Calculated properties

CH3NH adsorbed on the Ru (0001) facet | r²SCAN+rVV10//rev-vdW-DF2 (remark: the same calculation in rev-vdW-DF2 missed its lab check) | ΔE_form with CH4, NH3 and H2 gases as the energy reference: 0.10 eV